Calculated properties

## O in the symmetric tilt Σ3(111)/[1-10] GB of fcc Rh, one solute per 0.75 nm² of boundary area
r²SCAN results
remark: this method missed its lab check
E_seg,min (from a bulk Rh interstitial site, negative if bound): -0.04 eV